tetragonal Fr4Se4Zr in I-42m, #121 by HSE06 => computed smallest direct band-gap energy E_g,dir 3.24 eV, computed band gap with SOC 3.10 eV, computed direct gap E_g,dir with spin-orbit coupling included 3.22 eV
triclinic Np6O18Tl in P1, #1 by r2SCAN+U => average Tl Bader charge 0.86 e, average Np Bader charge 2.88 e, average O Bader charge -1.01 e
monoclinic ClHg2P3 in C2/c, #15 by r2SCAN => effective mass of electrons 0.38 m_e
pyrochlore Dy2O7Tc2 by r2SCAN => mean atoms-in-molecules (AIM) basin volume for Dy 13.1 Å3, mean atoms-in-molecules (AIM) basin volume for Tc 10.9 Å3, mean atoms-in-molecules (AIM) basin volume for O 12.1 Å3
NaCeSn2Br8 in P2/m by r2SCAN+U => average Na Bader charge 0.88 e, average Ce Bader charge 2.00 e, average Sn Bader charge 1.23 e, average Br Bader charge -0.67 e
trigonal AsAtTe in P3m1, #156 by r2SCAN shifted to the HSE06 gap + SOC => computed absorption edge offset above E_g 0.21 eV, lowest photon energy with direct absorption coefficient α_dir ≥ 10 μm⁻¹ 0.87 eV, α at 589 nm (direct transitions only) 63 per μm, photovoltaic efficiency limit of a 0.5 μm film from direct optical transitions 15.8 %
infinite-layer FeO2Sr by r2SCAN+U => bulk elastic modulus 116 GPa
orthorhombic Ag2Sn3Y2 in Cmcm, #63 by r2SCAN => product of resistivity and electron mean free path along the least favourable axis 79.7 ×10⁻¹⁶ Ω m²
tetragonal B2CrMo2 in P4/mbm, #127 by r2SCAN => size of the Cr NMR quadrupolar coupling C_Q 13.2 MHz, max. NQR freq. (Cr) 6.61 MHz, principal EFG component V_zz at the B site 0.16 ×10²¹ V/m², B quadrupolar asymmetry parameter η_Q 0.25, size of the B NMR quadrupolar coupling C_Q 0.154 MHz, max. NQR freq. (B) 0.078 MHz
monoclinic HfPd3Sc in C2/m, #12 by r2SCAN => interband part of Im ε(ω) at a photon energy of 0.5 eV 48, interband part of Im ε(ω) at a photon energy of 0.75 eV 35, interband part of Im ε(ω) at a photon energy of 1 eV 27, interband part of Im ε(ω) at a photon energy of 1.25 eV 24, interband part of Im ε(ω) at a photon energy of 1.5 eV 18, interband part of Im ε(ω) at a photon energy of 2 eV 13
LaHfNi2Al4 in Amm2 by r2SCAN => density of states at the Fermi level with spin-orbit coupling 0.40 per eV per atom, binding energy per atom relative to free atoms (SOC included) 4.70 eV atom⁻¹
monoclinic Br4Cl2Cs2Zr in C2/m, #12 by r2SCAN+rVV10 => VB1–VB2 splitting 0.09 eV
hexagonal CrPV in P-62m, #189 by r2SCAN => average V Bader charge 1.07 e, average Cr Bader charge 0.45 e, average P Bader charge -1.52 e
orthorhombic EuH5Mn in Pnma, #62 by r2SCAN => mean atoms-in-molecules (AIM) basin volume for Eu 17.9 Å3, mean atoms-in-molecules (AIM) basin volume for Mn 10.2 Å3, mean atoms-in-molecules (AIM) basin volume for H 6.5 Å3
HfPd6Ga in P4/mmm by r2SCAN => mean atoms-in-molecules (AIM) basin volume for Hf 12.2 Å3, mean atoms-in-molecules (AIM) basin volume for Pd 16.2 Å3, mean atoms-in-molecules (AIM) basin volume for Ga 12.3 Å3
trigonal CaF6MgV in P-31c, #163 by r2SCAN+U => bulk elastic modulus 81 GPa